First-principles data

Formula	Space group	System	Theory	Remark	Result	expt.
thermal ALD cycle Ni(CH2CHCH2)2 → purge → SiH4 → purge for NiSi on the Ni/Si-terminated (111) surface of NiSi	-	doses: 10 Pa for 2 s then 100 Pa for 10 s, with 5 s purges	a mean-field microkinetic model on r2SCAN+rVV10//rev-vdW-DF2 (worse than guessing on published processes)	this model missed its lab check; growth from the precursor alone may be false; the model has no sink for the precursor's carbon, so any that stays limits growth; no growth of NiSi, with solid C favoured; that may be false, as this functional puts deposition too far uphill	net Ni growth per cycle (100 °C) 0.00 atoms/nm²; net Si growth per cycle (100 °C) 0.00 atoms/nm²	-
dissociation of adsorbed CHCHCCHCH into adsorbed CHCHC and C2H2 on the Si-terminated NiSi2(111) surface	-	-	RPBE//rev-vdW-DF2	-	activation barrier from the adsorbed reactant 1.78 eV	-
PtSi (1 0 1)	#62	outer planes as cut: Si/Si/Pt/Pt at depths of 0.0/0.7/0.8/0.9 Å, axes: 5.7 × 3.6 × 6.0 Å	r2SCAN+rVV10//rev-vdW-DF2	not checked against measurements	work function 5.2 eV	PtSi (Pnma): work function 5.4 eV (approximate mid-value of reported values)
non-crystalline Si3N4 with 4.3 surface NH2 and 4.3 surface NH per square nanometer	-	reaction C2F3O2* + H2O → CF3COOH + OH* at a full inhibitor layer of CF3COOH (bound by CF3COOH + NH2* → C2O2F3* + NH3; 3.4 per nm²), at a gas pressure of 10 Pa, in a 1.16 nm² simulation cell	transition-state theory on optB88-vdW//r2SCAN+rVV10	r2SCAN+rVV10 missed its lab check on layers' densities and losses; a higher saddle may lie on the way; its edge-sharing tetrahedra may be unusually reactive; one patch of a glass that a learned potential made; the slab has a lower form	Arrhenius activation energy of the reaction from the adsorbed state (250 °C) 0.67 eV; log10 of the rate constant of the reaction from the adsorbed state in s⁻¹ (250 °C) 4.3; log10 of the reverse rate constant in s⁻¹ (250 °C) 2.9; log10 of the reaction probability per collision (250 °C) -5.8	-
monoclinic HfO2	-	C_{O}-F_{O} complex, net charge 0, electron spin 1/2, host O sites with 4 bonds to Hf averaging 2.20 Å and 3 averaging 2.08 Å, symmetry close to C1	HSE06	this charge is never the stable one	net spin on all the C atoms 0.68 electrons; net spin on all the F atoms 0.00 electrons; net spin on all the Hf atoms 0.14 electrons; net spin on all the O atoms 0.18 electrons	-
MoON adsorbed on Mo/N-terminated β-Mo2N(001)	-	-	rev-vdW-DF2	this method missed its lab check	formation energy (against Mo(s), NH3(g), H2O(g) and H2(g)) -0.38 eV	-
HfGa2	I41/amd	r2SCAN structure	PBEsol	-	ballistic conductance per area (across the (001) plane) 0.342 ×10¹⁵ S/m²; ballistic conductance per area (across the (100) plane) 0.460 ×10¹⁵ S/m²; ballistic conductance per area (across the (110) plane) 0.468 ×10¹⁵ S/m²; ballistic conductance per area (across the (101) plane) 0.456 ×10¹⁵ S/m²; ballistic conductance per area (across the (111) plane) 0.467 ×10¹⁵ S/m²	-
gaseous CoCp2	-	10 Pa in 100 Pa of N2	unimolecular rate theory on CCSD(T)//PBE0-D3(BJ)	the same calculation in ωB97M-V missed its lab check on main-group rates; a large T1 diagnostic; a ground state's spin is unsure	log10 of an upper bound on the total one-step unimolecular decomposition rate in s⁻¹ (100 °C) -38.6; log10 of an upper bound on the total one-step unimolecular decomposition rate in s⁻¹ (200 °C) -26.2; log10 of an upper bound on the total one-step unimolecular decomposition rate in s⁻¹ (300 °C) -18.1; log10 of an upper bound on the total one-step unimolecular decomposition rate in s⁻¹ (400 °C) -12.4; temperature at which an upper bound on the total one-step unimolecular decomposition rate reaches 0.01 s⁻¹ 720 °C	-